Simulation summary

Calculations on the jump of one host Ca atom into a neighboring Ca vacancy in CaSi in Cmcm (3.55 Å jump with fractional vector 0, 0.28, -0.5) with r2SCAN + a wind-force scattering model (remark: this method missed its lab check; the calculated sign isn't robust) yield an electron-wind coefficient K, the wind's effective charge times the resistivity (negative if pushed along the electron flow) (current along the jump) of 66 μΩ cm, an electron-wind coefficient K, the wind's effective charge times the resistivity (negative if pushed along the electron flow) (current along b) of 138 μΩ cm and an electron-wind coefficient K, the wind's effective charge times the resistivity (negative if pushed along the electron flow) (current along c) of -100 μΩ cm.
With RPBE + a wind-force scattering model, we obtain for the jump of one solute V atom into a neighboring Cu vacancy in Cu (copper) in Fm-3m (migration path of 2.53 Å, initial-to-final site vector (0, 0.5, 0.5) in crystal coordinates) (remark: the same calculation in r2SCAN missed its lab check; the functionals differ widely; not relaxed in its magnetic state) an electron-wind coefficient K, the wind's effective charge times the resistivity (negative if pushed along the electron flow) (current along the jump) of -534 μΩ cm.
Calculations on the jump of one host Ni atom into a neighboring Ni vacancy in Al3Ni in Pnma (3.77 Å jump with fractional vector 0.5, 0, -0.39) with r2SCAN + a wind-force scattering model (remark: this method missed its lab check; its sign is often wrong in transition metals; the jump passes through an intermediate minimum) yield an electron-wind coefficient K, the wind's effective charge times the resistivity (negative if pushed along the electron flow) (current along the jump) of -260 μΩ cm, an electron-wind coefficient K, the wind's effective charge times the resistivity (negative if pushed along the electron flow) (current along a) of -280 μΩ cm and an electron-wind coefficient K, the wind's effective charge times the resistivity (negative if pushed along the electron flow) (current along c) of -197 μΩ cm.
With r2SCAN + a wind-force scattering model, we obtain for the jump of one solute Hf atom into a neighboring Nb vacancy in Nb in Im-3m (2.86 Å jump with fractional vector 0.5, 0.5, 0.5) (remark: this method missed its lab check; its sign is often wrong in transition metals) an electron-wind coefficient K, the wind's effective charge times the resistivity (negative if pushed along the electron flow) (current along the jump) of 77 μΩ cm.